{"formula": "the reaction SiI2N(C(CH3)(NCH(CH3)2))(CH(CH3)2)* → iPr-amd* + SiI2* on Ni-terminated δ-Ni2Si(100) (axes b < a < c)", "case": "iPr-amd: N,N'-diisopropylacetamidinate", "xc": "optB88-vdW//rev-vdW-DF2", "remark": "the same calculation in rev-vdW-DF2 missed its lab check", "activation barrier from the adsorbed reactant [eV]": 0.46}
{"formula": "F-terminated wurtzite ZnO(10-10) with 11.9 F/nm²", "case": "reaction Zn* + 2 F* + TMEDA(g) → Zn vacancy + ZnF2(TMEDA)(g) (TMEDA = tetramethylethylenediamine) at a top Zn atom (originally bonded to 4 F and 1 O), 1.34 nm² cell", "xc": "HSE06-D3(BJ)//r²SCAN+rVV10", "remark": "not checked against measurements; the surface is metastable, as it has a lower form", "overall reaction energy per atom removed [eV]": 0.82}
{"formula": "gaseous MoO2Cl2(SMe2)", "case": "name: dichloro(dimethyl sulfide)dioxomolybdenum", "xc": "ωB97X-D3(BJ)", "zero-point energy [eV]": 2.409}
{"formula": "tetragonal GeSi3", "sg": "P-4m2", "case": "aluminum atom occupying a silicon lattice site (Al_Si), an ordered alloy, on the 2g site with 2 Si + 2 Ge neighbours at a mean 2.38 Å", "xc": "HSE06", "distance from the Al atom to its nearest neighbour, Si (charge 0) [Å]": 2.42, "displacement of the Al atom from the lattice site (charge 0) [Å]": 0.02}
{"formula": "4H-SiC", "sg": "P6_3mc", "case": "magnesium atom occupying a silicon lattice site (Mg_Si), 4H polytype, charge 0, spin 1, on the quasi-cubic site of Si, about Cs symmetry, nucleus: Mg with 4 C at 2.06 to 2.15 Å, part of the defect, 2.15 Å from the atom with the most spin", "xc": "DD-PBE0 on HSE06 geometries", "quadrupole coupling eQVzz/h of ²⁵Mg [MHz]": -13.4, "net spin on the atom (in its Voronoi cell) [electrons]": 0.095}
{"formula": "cubic CoSi2", "sg": "Fm-3m", "case": "fluorite-type structure, in biaxial tension in (110), equal strains in the plane, free along its normal", "xc": "r2SCAN", "strain normal to the plane (at 0.8% biaxial strain) [%]": -0.7, "strain normal to the plane (at 2% biaxial strain) [%]": -1.9, "strain normal to the plane (at 4% biaxial strain) [%]": -4.2}
{"formula": "one Ru atom replacing one Si atom 2.7 Å under the Si-terminated (011) face of IrSi", "case": "axes b < a < c", "xc": "BEEF-vdW on rescaled rev-vdW-DF2 geometries", "remark": "the same calculation in rev-vdW-DF2 missed its lab check on pure metals; a whole plane shifted sideways, so it may depend on the slab's size; reference state: a whole plane shifted sideways, so it may depend on the slab's size", "segregation energy (from the like site 4.5 Å deep, negative if this site is favored) [eV]": 0.26}
{"formula": "anatase polymorph of TiO2 doped substitutionally with 1 Sr (for Ti) and interstitially with 2 H per 8 formula units", "case": "lowest arrangement found, stress-free, space group P2, the ideal anatase cell's axes a ≤ b, single domain at 0 K and fixed strain", "xc": "r²SCAN+rVV10 with PBEsol's Born charges and ε∞", "remark": "this method missed its lab check", "permittivity between fields of ±1 MV/cm (along b)": 34.9, "polarization induced by 1 MV/cm (along b, in the stiffer sense) [μC/cm²]": 3.00, "energy density stored at 1 MV/cm (along b, in the stiffer sense) [J/cm³]": 1.49, "polarization induced by 1 MV/cm (along b, in the softer sense) [μC/cm²]": 3.01, "energy density stored at 1 MV/cm (along b, in the softer sense) [J/cm³]": 1.49}
{"formula": "pair of neutral Ba and Ta atoms in vacuum", "case": "lowest electronic state found, head-on collision, by centre-of-mass energy", "xc": "scalar-relativistic LDA", "remark": "not checked against measurements", "distance of closest approach (at 300 eV) [Å]": 1.005, "distance of closest approach (at 1000 eV) [Å]": 0.752, "distance of closest approach (at 3000 eV) [Å]": 0.556}
{"formula": "thermal ALD of Ru on Ru(0001) from Ru(PhEt)(chd), then O2, then NH3", "case": "doses: 10 Pa for 2 s then 100 Pa for 10 s then 100 Pa for 10 s, with 5 s purges, PhEt: ethylbenzene, chd: 1,3-cyclohexadiene", "xc": "a mean-field microkinetic model on optB88-vdW//rev-vdW-DF2 (worse than guessing on published processes)", "remark": "this model missed its lab check; the model has no sink for the precursor's carbon, so any that stays limits growth", "lowest temperature of the ALD window (scanned from 50 to 400 °C) [°C]": 350}
{"formula": "bare Mo(110)", "case": "reaction MoCl5 → MoCl4* + Cl* at a full inhibitor layer of HCOOH (bound by HCOOH → CHO2* + ½ H2; 7.2 per nm²), 1.54 nm² cell", "xc": "r²SCAN+rVV10", "remark": "not checked against measurements; the adsorbed precursor is ionized, so this holds only at about one per cell; the inhibitors move aside, over an unknown barrier", "activation barrier (from the adsorbed state) [eV]": 1.99}
{"formula": "Pbca ZrO2 doped with 6.25% Y on the cation sublattice, with 1.56% charge-compensating plus 1.56% uncompensated vacancies on the O sublattice", "case": "stress-free, one quasi-random Zr30Y2O62 cell", "xc": "r²SCAN+rVV10", "mean Bader charge of Y [e]": 2.23, "mean Bader charge of Zr [e]": 2.65, "mean Bader charge of O [e]": -1.35}
{"formula": "alpha-Al2O3", "case": "carbon atom occupying an aluminum lattice site next to an oxygen self-interstitial (C_Al–O_i), in its lowest form at each charge", "xc": "HSE06", "remark": "not checked against measurements", "transition level above the valence band top at a hydrostatic volume change of -1.5% (+1/-1) [eV]": 3.062, "transition level above the valence band top at a hydrostatic volume change of +1.5% (+1/-1) [eV]": 2.935, "transition level above the valence band top at -2% biaxial strain in the (001) plane (+1/-1) [eV]": 3.111, "transition level above the valence band top at +2% biaxial strain in the (001) plane (+1/-1) [eV]": 2.690, "transition level above the valence band top at -1% strain under uniaxial stress along [100] in the most favourable orientation (+1/-1) [eV]": 2.994, "transition level above the valence band top at +1% strain under uniaxial stress along [100] in the most favourable orientation (+1/-1) [eV]": 2.941}
{"formula": "Ir(111) with one fcc-bound O atom per four top-layer Ir atoms (2×2 periodicity)", "case": "C atom (in C5MoO5; bonded to O and Mo; C-O 1.13 Å, C-Mo 2.08 Å) of reacted Mo(CO)6 (split into C5MoO5 (on Ir and O) and CO (on Ir)), coverage 0.98 per nm²", "xc": "RPBE ΔSCF on r²SCAN+rVV10 geometries", "remark": "not checked against measurements; other products may be lower", "core-level C 1s binding-energy shift (relative to C bonded to O and Mo in gaseous hexacarbonylmolybdenum, after adding the adsorbate-free surface's work function) [eV]": -1.88}
{"formula": "bare m-ZrO2(-111)", "case": "reaction HfCl3* → HfCl2* + Cl* (further dissociation; following HfCl4 → HfCl3* + Cl*; the grafted Hf is bonded to two O of the surface), 1.33 nm² cell", "xc": "HSE06-D3(BJ)//r²SCAN+rVV10", "remark": "not checked against measurements", "activation barrier [eV]": 0.76, "reverse barrier [eV]": 0.17}
{"formula": "Si(100)-2×1 saturated with coadsorbed NH2 and H (one pair per dimer, all NH2 on one side of the row)", "case": "reaction N-H* + ZrCl4 → N-ZrCl3* + HCl (first ligand exchange), 1.18 nm² cell", "xc": "transition-state theory on HSE06-D3(BJ)//r²SCAN+rVV10", "remark": "r2SCAN+rVV10 missed its lab check on barriers; a higher saddle may lie on the way; the products lie above the transition state", "log10 of the rate constant of crossing the barrier in s⁻¹ (from the adsorbed state, 100 °C)": -1.7, "log10 of the rate constant of crossing the barrier in s⁻¹ (from the adsorbed state, 200 °C)": 1.2, "log10 of the rate constant of crossing the barrier in s⁻¹ (from the adsorbed state, 300 °C)": 3.1, "log10 of the rate constant of crossing the barrier in s⁻¹ (from the adsorbed state, 400 °C)": 4.4}